Simulation summary

Within r²SCAN, silicon (111) with a cobalt disilicide overlayer, with F segregated at the interface is found to have a specific interfacial energy of -0.38 J/m2.
Pm-3m KZnF3(100) on Fd-3m Ge(100) was studied in r2SCAN+rVV10 with HSE06 band edges, where its valence band offset E$_v$(KZnF$_3$) − E$_v$(Ge) equals -4.12 eV and its conduction band offset E$_c$(KZnF$_3$) − E$_c$(Ge) equals 1.59 eV.